Simulation summary

| formula | system | theory | remark | quadrupole coupling C_Q of ⁶⁷Zn [MHz] | field-gradient asymmetry η |
|---|---|---|---|---|---|
| amorphous mixed oxide of indium, gallium and zinc in the atomic proportions 1:1:2 | Zn atom (bonded to 4 O; 2.85 Å from the defect) at an O vacancy (charge 0; the missing O was bonded to 1 In and 2 Zn; nearest metals In at 1.8 Å, Zn at 1.8 Å, Zn at 2.2 Å, Zn at 2.8 Å and In at 3.4 Å) | r²SCAN | such values missed their lab check; a learned potential made the glass; the sign means little, as η is near 1 | 11.0 | 0.97 |